First-principles data

* Li2Ga2TiGeO8 [P2221]: HSE06 calculated smallest direct band-gap energy Eg,dir 4.83 eV, calculated SOC-corrected band gap 4.79 eV
* CsCaIBr₂ [#140]: r²SCAN0 calculated smallest direct band-gap energy Eg,dir 6.56 eV, theoretical density 3.87 g/cm^3, formation energy with respect to competing phases 8 meV atom⁻¹
* LiGdSiO4 [Pnma]: HSE06 calculated smallest direct band-gap energy Eg,dir 6.55 eV
* KNbTe₂ [#160]: HSE06 calculated smallest direct band-gap energy Eg,dir 1.05 eV, calculated SOC-corrected band gap 0.88 eV